First-principles data

crystal; space group; method; result
CuIn2; Fm-3m; DFT (r2SCAN); "temperature coefficient of resistivity at 300 K 0.35 % per K; volume resistivity at 77 K 0.93 micro-ohm cm; 8 nm wire resistivity at 300 K along the best of three axes 15 micro-ohm cm; current-weighted electron mean free path at 300 K 20 nm; transport relaxation time τtr (Drude model, 300 K) 14 fs; electronic thermal conductivity κe at 300 K estimated using the Wiedemann-Franz law 150 W m-1 K-1"
Hf3Ge2; P4/mbm; PBEsol+SOC; "temperature coefficient of resistivity at 300 K 0.35 % per K; volume resistivity at 77 K 7.2 micro-ohm cm; 8 nm wire resistivity at 300 K along the best of three axes 45 micro-ohm cm; current-weighted electron mean free path at 300 K 3.9 nm; transport relaxation time τtr (Drude model, 300 K) 10 fs; electronic thermal conductivity κe at 300 K estimated using the Wiedemann-Franz law 18 W m-1 K-1"
LaAuIn; P-62m; PBEsol+SOC; "temperature coefficient of resistivity at 300 K 0.34 % per K; volume resistivity at 77 K 10 micro-ohm cm; 8 nm wire resistivity at 300 K along the best of three axes 38 micro-ohm cm; current-weighted electron mean free path at 300 K 6.5 nm; transport relaxation time τtr (Drude model, 300 K) 15 fs; electronic thermal conductivity κe at 300 K estimated using the Wiedemann-Franz law 15 W m-1 K-1"
SmNi4Si; Cmmm; DFT (r2SCAN); "temperature coefficient of resistivity at 300 K 0.38 % per K; volume resistivity at 77 K 2.2 micro-ohm cm; 8 nm wire resistivity at 300 K along the best of three axes 25 micro-ohm cm; current-weighted electron mean free path at 300 K 7.2 nm; transport relaxation time τtr (Drude model, 300 K) 15 fs; electronic thermal conductivity κe at 300 K estimated using the Wiedemann-Franz law 43 W m-1 K-1"
NiPtCuGa; Pmmm; PBEsol+SOC; "temperature coefficient of resistivity at 300 K 0.35 % per K; volume resistivity at 77 K 2.3 micro-ohm cm; 8 nm wire resistivity at 300 K along the best of three axes 26 micro-ohm cm; current-weighted electron mean free path at 300 K 14 nm; transport relaxation time τtr (Drude model, 300 K) 27 fs; electronic thermal conductivity κe at 300 K estimated using the Wiedemann-Franz law 56 W m-1 K-1"
LaPdAu4; P-6m2; DFT (r2SCAN); "temperature coefficient of resistivity at 300 K 0.34 % per K; volume resistivity at 77 K 8.2 micro-ohm cm; 8 nm wire resistivity at 300 K along the best of three axes 27 micro-ohm cm; current-weighted electron mean free path at 300 K 4.6 nm; transport relaxation time τtr (Drude model, 300 K) 6.5 fs; electronic thermal conductivity κe at 300 K estimated using the Wiedemann-Franz law 21 W m-1 K-1"
cubic CuIr2S4; -; DFT (r2SCAN); "temperature coefficient of resistivity at 300 K 0.37 % per K; volume resistivity at 77 K 23 micro-ohm cm; 8 nm wire resistivity at 300 K along the best of three axes 170 micro-ohm cm; current-weighted electron mean free path at 300 K 1.8 nm; transport relaxation time τtr (Drude model, 300 K) 6.6 fs; electronic thermal conductivity κe at 300 K estimated using the Wiedemann-Franz law 5.1 W m-1 K-1"
ordered TiSb0.5P0.5; P63/mmc; PBEsol+SOC; "temperature coefficient of resistivity at 300 K 0.40 % per K; volume resistivity at 77 K 2.9 micro-ohm cm; current-weighted electron mean free path at 300 K 12 nm; transport relaxation time τtr (Drude model, 300 K) 34 fs; electronic thermal conductivity κe at 300 K estimated using the Wiedemann-Franz law 23 W m-1 K-1; intraband plasma frequency Ωp 2.1 eV"
NiAs-type ScTe; -; DFT (r2SCAN); "temperature coefficient of resistivity at 300 K 0.36 % per K; volume resistivity at 77 K 7.2 micro-ohm cm; 8 nm wire resistivity at 300 K along the best of three axes 38 micro-ohm cm; current-weighted electron mean free path at 300 K 4.8 nm; transport relaxation time τtr (Drude model, 300 K) 11 fs; electronic thermal conductivity κe at 300 K estimated using the Wiedemann-Franz law 17 W m-1 K-1"
Nb2GaC MAX phase; -; DFT (r2SCAN); "temperature coefficient of resistivity at 300 K 0.40 % per K; volume resistivity at 77 K 2.9 micro-ohm cm; 8 nm wire resistivity at 300 K along the best of three axes 29 micro-ohm cm; current-weighted electron mean free path at 300 K 6.0 nm; transport relaxation time τtr (Drude model, 300 K) 9.8 fs; electronic thermal conductivity κe at 300 K estimated using the Wiedemann-Franz law 31 W m-1 K-1"
delafossite CoPdO2; -; DFT (r2SCAN); "temperature coefficient of resistivity at 300 K 0.38 % per K; volume resistivity at 77 K 0.74 micro-ohm cm; 8 nm wire resistivity at 300 K along the best of three axes 8.5 micro-ohm cm; current-weighted electron mean free path at 300 K 46 nm; transport relaxation time τtr (Drude model, 300 K) 66 fs; electronic thermal conductivity κe at 300 K estimated using the Wiedemann-Franz law 140 W m-1 K-1"
Mg2Ni3Al; R-3m; DFT (r2SCAN); "temperature coefficient of resistivity at 300 K 0.38 % per K; volume resistivity at 77 K 1.1 micro-ohm cm; 8 nm wire resistivity at 300 K along the best of three axes 18 micro-ohm cm; current-weighted electron mean free path at 300 K 18 nm; transport relaxation time τtr (Drude model, 300 K) 34 fs; electronic thermal conductivity κe at 300 K estimated using the Wiedemann-Franz law 80 W m-1 K-1"
Y3NiAl3Ge2; P-62m; DFT (r2SCAN); "temperature coefficient of resistivity at 300 K 0.37 % per K; volume resistivity at 77 K 5.9 micro-ohm cm; 8 nm wire resistivity at 300 K along the best of three axes 61 micro-ohm cm; current-weighted electron mean free path at 300 K 5.8 nm; transport relaxation time τtr (Drude model, 300 K) 10 fs; electronic thermal conductivity κe at 300 K estimated using the Wiedemann-Franz law 16 W m-1 K-1"
alpha-Ta2C; P-3m1; DFT (r2SCAN); "temperature coefficient of resistivity at 300 K 0.41 % per K; volume resistivity at 77 K 1.8 micro-ohm cm; 8 nm wire resistivity at 300 K along the best of three axes 39 micro-ohm cm; current-weighted electron mean free path at 300 K 18 nm; transport relaxation time τtr (Drude model, 300 K) 24 fs; electronic thermal conductivity κe at 300 K estimated using the Wiedemann-Franz law 52 W m-1 K-1"
Ca2Ni6P5; I4/mmm; DFT (r2SCAN); "temperature coefficient of resistivity at 300 K 0.38 % per K; volume resistivity at 77 K 3.3 micro-ohm cm; 8 nm wire resistivity at 300 K along the best of three axes 32 micro-ohm cm; current-weighted electron mean free path at 300 K 5.6 nm; transport relaxation time τtr (Drude model, 300 K) 12 fs; electronic thermal conductivity κe at 300 K estimated using the Wiedemann-Franz law 30 W m-1 K-1"
Zr5Te4; I4/m; DFT (r2SCAN); "temperature coefficient of resistivity at 300 K 0.36 % per K; volume resistivity at 77 K 14 micro-ohm cm; 8 nm wire resistivity at 300 K along the best of three axes 110 micro-ohm cm; current-weighted electron mean free path at 300 K 3.5 nm; transport relaxation time τtr (Drude model, 300 K) 9.4 fs; electronic thermal conductivity κe at 300 K estimated using the Wiedemann-Franz law 8.9 W m-1 K-1"
CrB-type SrSi; -; DFT (r2SCAN); "temperature coefficient of resistivity at 300 K 0.38 % per K; volume resistivity at 77 K 5.2 micro-ohm cm; 8 nm wire resistivity at 300 K along the best of three axes 44 micro-ohm cm; current-weighted electron mean free path at 300 K 11 nm; transport relaxation time τtr (Drude model, 300 K) 23 fs; electronic thermal conductivity κe at 300 K estimated using the Wiedemann-Franz law 18 W m-1 K-1"
Ta2Nb3Mo2; R-3m; DFT (r2SCAN); "temperature coefficient of resistivity at 300 K 0.36 % per K; volume resistivity at 77 K 2.4 micro-ohm cm; 8 nm wire resistivity at 300 K along the best of three axes 24 micro-ohm cm; current-weighted electron mean free path at 300 K 5.1 nm; transport relaxation time τtr (Drude model, 300 K) 7.3 fs; electronic thermal conductivity κe at 300 K estimated using the Wiedemann-Franz law 46 W m-1 K-1"
L10 MgIn; -; DFT (r2SCAN); "temperature coefficient of resistivity at 300 K 0.35 % per K; volume resistivity at 77 K 1.1 micro-ohm cm; 8 nm wire resistivity at 300 K along the best of three axes 11 micro-ohm cm; current-weighted electron mean free path at 300 K 16 nm; transport relaxation time τtr (Drude model, 300 K) 9.8 fs; electronic thermal conductivity κe at 300 K estimated using the Wiedemann-Franz law 140 W m-1 K-1"
Zr5CSb3; P63/mcm; PBEsol+SOC; "temperature coefficient of resistivity at 300 K 0.38 % per K; volume resistivity at 77 K 20 micro-ohm cm; 8 nm wire resistivity at 300 K along the best of three axes 99 micro-ohm cm; current-weighted electron mean free path at 300 K 2.2 nm; transport relaxation time τtr (Drude model, 300 K) 7.5 fs; electronic thermal conductivity κe at 300 K estimated using the Wiedemann-Franz law 5.2 W m-1 K-1"
Y3IrPt2Sn3; P-62m; PBEsol+SOC; "temperature coefficient of resistivity at 300 K 0.35 % per K; volume resistivity at 77 K 5.2 micro-ohm cm; 8 nm wire resistivity at 300 K along the best of three axes 21 micro-ohm cm; current-weighted electron mean free path at 300 K 7.6 nm; transport relaxation time τtr (Drude model, 300 K) 16 fs; electronic thermal conductivity κe at 300 K estimated using the Wiedemann-Franz law 26 W m-1 K-1"
B20 PtAl; P213; PBEsol+SOC; "temperature coefficient of resistivity at 300 K 0.37 % per K; volume resistivity at 77 K 5.3 micro-ohm cm; 8 nm wire resistivity at 300 K along the best of three axes 79 micro-ohm cm; current-weighted electron mean free path at 300 K 15 nm; transport relaxation time τtr (Drude model, 300 K) 25 fs; electronic thermal conductivity κe at 300 K estimated using the Wiedemann-Franz law 24 W m-1 K-1"
LaCoAl4; Pmma; DFT (r2SCAN); "temperature coefficient of resistivity at 300 K 0.38 % per K; volume resistivity at 77 K 8.3 micro-ohm cm; 8 nm wire resistivity at 300 K along the best of three axes 110 micro-ohm cm; current-weighted electron mean free path at 300 K 16 nm; transport relaxation time τtr (Drude model, 300 K) 29 fs; electronic thermal conductivity κe at 300 K estimated using the Wiedemann-Franz law 12 W m-1 K-1"
CaAg8Zn4; I4/mmm; DFT (r2SCAN); "temperature coefficient of resistivity at 300 K 0.35 % per K; volume resistivity at 77 K 1.6 micro-ohm cm; 8 nm wire resistivity at 300 K along the best of three axes 17 micro-ohm cm; current-weighted electron mean free path at 300 K 14 nm; transport relaxation time τtr (Drude model, 300 K) 13 fs; electronic thermal conductivity κe at 300 K estimated using the Wiedemann-Franz law 88 W m-1 K-1"
NdNi2In; Pmma; DFT (r2SCAN); "temperature coefficient of resistivity at 300 K 0.35 % per K; volume resistivity at 77 K 4.6 micro-ohm cm; 8 nm wire resistivity at 300 K along the best of three axes 34 micro-ohm cm; current-weighted electron mean free path at 300 K 7.4 nm; transport relaxation time τtr (Drude model, 300 K) 14 fs; electronic thermal conductivity κe at 300 K estimated using the Wiedemann-Franz law 30 W m-1 K-1"
TaNb2Mo3; P4/mmm; DFT (r2SCAN); "temperature coefficient of resistivity at 300 K 0.38 % per K; volume resistivity at 77 K 0.60 micro-ohm cm; 8 nm wire resistivity at 300 K along the best of three axes 14 micro-ohm cm; current-weighted electron mean free path at 300 K 15 nm; transport relaxation time τtr (Drude model, 300 K) 16 fs; electronic thermal conductivity κe at 300 K estimated using the Wiedemann-Franz law 150 W m-1 K-1"
Zr5Ir3; P63/mcm; DFT (r2SCAN); "temperature coefficient of resistivity at 300 K 0.35 % per K; volume resistivity at 77 K 22 micro-ohm cm; 8 nm wire resistivity at 300 K along the best of three axes 68 micro-ohm cm; current-weighted electron mean free path at 300 K 1.8 nm; transport relaxation time τtr (Drude model, 300 K) 5.7 fs; electronic thermal conductivity κe at 300 K estimated using the Wiedemann-Franz law 6.3 W m-1 K-1"
Hf4AlAs; I422; PBEsol+SOC; "temperature coefficient of resistivity at 300 K 0.35 % per K; volume resistivity at 77 K 5.9 micro-ohm cm; 8 nm wire resistivity at 300 K along the best of three axes 40 micro-ohm cm; current-weighted electron mean free path at 300 K 9.1 nm; transport relaxation time τtr (Drude model, 300 K) 19 fs; electronic thermal conductivity κe at 300 K estimated using the Wiedemann-Franz law 22 W m-1 K-1"
half-Heusler HfRuSb; -; PBEsol+SOC; "temperature coefficient of resistivity at 300 K 0.35 % per K; volume resistivity at 77 K 8.7 micro-ohm cm; 8 nm wire resistivity at 300 K along the best of three axes 63 micro-ohm cm; current-weighted electron mean free path at 300 K 2.3 nm; transport relaxation time τtr (Drude model, 300 K) 6.1 fs; electronic thermal conductivity κe at 300 K estimated using the Wiedemann-Franz law 15 W m-1 K-1"
rock-salt TaC; Fm-3m; PBEsol+SOC; "temperature coefficient of resistivity at 300 K 0.40 % per K; volume resistivity at 77 K 2.3 micro-ohm cm; 8 nm wire resistivity at 300 K along the best of three axes 20 micro-ohm cm; current-weighted electron mean free path at 300 K 4.6 nm; transport relaxation time τtr (Drude model, 300 K) 4.7 fs; electronic thermal conductivity κe at 300 K estimated using the Wiedemann-Franz law 48 W m-1 K-1"
DyPdIn; P-62m; DFT (r2SCAN); "temperature coefficient of resistivity at 300 K 0.34 % per K; volume resistivity at 77 K 11 micro-ohm cm; 8 nm wire resistivity at 300 K along the best of three axes 36 micro-ohm cm; current-weighted electron mean free path at 300 K 4.0 nm; transport relaxation time τtr (Drude model, 300 K) 6.2 fs; electronic thermal conductivity κe at 300 K estimated using the Wiedemann-Franz law 13 W m-1 K-1"
CsCl-type LuHg; -; DFT (r2SCAN); "temperature coefficient of resistivity at 300 K 0.34 % per K; volume resistivity at 77 K 4.6 micro-ohm cm; 8 nm wire resistivity at 300 K along the best of three axes 28 micro-ohm cm; current-weighted electron mean free path at 300 K 6.3 nm; transport relaxation time τtr (Drude model, 300 K) 7.9 fs; electronic thermal conductivity κe at 300 K estimated using the Wiedemann-Franz law 36 W m-1 K-1"